Compound	Space group	System	experiment	Functional	Theoretical band gap [eV]
half-Heusler GeHfPt	-	-	-	HSE06	1.49
As2MoV	P-6m2	-	-	PBEsol	0.00
PbCdS2	P3m1	-	-	r2SCAN	1.47
sodium tetrathioarsenate (Na3AsS4)	P-421c	-1.2% biaxial strain in the (100) plane	-	HSE06@PBE	2.48
Hg2TeS	Fmmm	-	-	HSE06	0.00
common salt (NaCl)	-	+1.5% uniaxial strain along [111]	unstrained NaCl (rock-salt, Fm-3m): band gap = 8.5 eV (approximate)	PBE	5.15
ordered Sn0.25Ge0.5Si0.25O2	Immm	+4.5% uniaxial strain along [001]	-	mBJ	3.68
tetragonal perovskite barium titanium oxide	-	-3% uniaxial strain along [001], other dimensions held	unstrained BaTiO3 (P4mm): band gap = 3.4 eV (bulk)	GW (G₀W₀@LDA)	3.35